Simulation summary

nickel phosphide (NiP2) in Pnnm, no. 58 by r2SCAN => density of states within about 0.2 eV of the Fermi level 0.206 states/eV per atom, shear modulus (Hill average) 99.16 GPa, Young's modulus (Hill average) 244.5 GPa, Poisson's ratio (Hill average) 0.233, longitudinal speed of sound in a polycrystal 7.637 km/s, transverse speed of sound in a polycrystal 4.506 km/s